First-principles data

wurtzite AlN with Y on 16.7% of the cation sites ((0001) film at -1% biaxial strain, one quasi-random Al40Y8N48 cell, single domain) was studied in r2SCAN meta-GGA (remark: the same calculation in r2SCAN+rVV10 missed its lab check), where its effective d33 of a film clamped by its substrate, along the film normal equals 4.98 pm/V. magnesium-doped wurtzite ZnO (16.7% of cation sites) ((0001) growth plane, -3% biaxial strain, one quasi-random Zn40Mg8O48 simulation cell, free of domain walls) was studied in DFT-LDA (remark: the same calculation in r2SCAN+rVV10 missed its lab check), where its effective d33 of a film clamped by its substrate, along the film normal equals 3.48 pm/V. Within r²SCAN+rVV10, the polar Pca2₁ phase of Hf0.5Zr0.5O2 with 6.25 cat.% Gd and compensating vacancies on 1.56% of O sites ((001) layer strained biaxially by -3%, random alloy modelled by a single Hf15Zr15Gd2O63 SQS, no domain walls, long axis as 1 and polarization direction as 3, fluorite taken as the nonpolar reference) (remark: not checked against measurements; functionals disagree widely) is found to have an effective d33 of a film clamped by its substrate, along the film normal of -2.13 pm/V. (Mg, Ta)-codoped w-AlN with Mg on 16.7% and Ta on 8.33% of cation sites ((0001) growth plane, -3% biaxial strain, one quasi-random Al36Mg8Ta4N48 simulation cell, free of domain walls) was studied in r²SCAN+rVV10 (remark: this method missed its lab check), where its effective d33 of a film clamped by its substrate, along the film normal equals 3.10 pm/V. Within r²SCAN+rVV10, lutetium-doped wurtzite GaN (8.33% of cation sites) ((0001) growth plane, +3% biaxial strain, one quasi-random Ga44Lu4N48 simulation cell, free of domain walls) (remark: this method missed its lab check) is found to have an effective d33 of a film clamped by its substrate, along the film normal of 5.38 pm/V. polar orthorhombic (Pca21) Hf0.5Zr0.5O2 with Be on 3.12% of the cation sites and compensating vacancies on 1.56% of the O sites ((001) film at +2% biaxial strain, one quasi-random Zr16Hf15BeO63 cell, single domain, axis 1 the long one and 3 along the polarization as counted from fluorite) was studied in r2SCAN meta-GGA (remark: not checked against measurements), where its effective d33 of a film clamped by its substrate, along the film normal equals -5.53 pm/V. Within r²SCAN+rVV10, calcium-doped wurtzite ZnO (8.33% of cation sites) ((0001) growth plane, -1% biaxial strain, one quasi-random Zn44Ca4O48 simulation cell, free of domain walls) (remark: this method missed its lab check) is found to have an effective d33 of a film clamped by its substrate, along the film normal of 6.42 pm/V. Within DFT-LDA, the polar Pca2₁ phase of ZrO2 with 6.25 cat.% La and compensating vacancies on 1.56% of O sites ((001) layer strained biaxially by +2%, random alloy modelled by a single Zr30La2O63 SQS, no domain walls, long axis as 1 and polarization direction as 3, fluorite taken as the nonpolar reference) (remark: not checked against measurements) is found to have an effective d33 of a film clamped by its substrate, along the film normal of -7.20 pm/V. Within DFT (PBEsol), gallium-doped wurtzite Al0.67Sc0.33N (16.7% of cation sites) ((0001) growth plane, +3% biaxial strain, one quasi-random Al24Sc16Ga8N48 simulation cell, free of domain walls) (remark: the same calculation in r2SCAN+rVV10 missed its lab check) is found to have an effective d33 of a film clamped by its substrate, along the film normal of 27.23 pm/V. polar orthorhombic (Pca21) HfO2 ((101) film at -1% biaxial strain, single domain, axis 1 the long one and 3 along the polarization as counted from fluorite) was studied in r2SCAN meta-GGA (remark: not checked against measurements), where its effective d33 of a film clamped by its substrate, along the film normal equals -4.50 pm/V. wurtzite GaN with Mg on 8.33% of the cation sites and Zr on 8.33% of the cation sites ((0001) film at 0% biaxial strain, one quasi-random Ga40Mg4Zr4N48 cell, single domain) was studied in DFT-LDA (remark: the same calculation in r2SCAN+rVV10 missed its lab check), where its effective d33 of a film clamped by its substrate, along the film normal equals 4.06 pm/V. Within r2SCAN meta-GGA, wurtzite AlN with Sc on 16.7% of the cation sites ((0001) film at -2% biaxial strain, one quasi-random Al40Sc8N48 cell, single domain) (remark: not checked against measurements) is found to have an effective d33 of a film clamped by its substrate, along the film normal of 4.11 pm/V.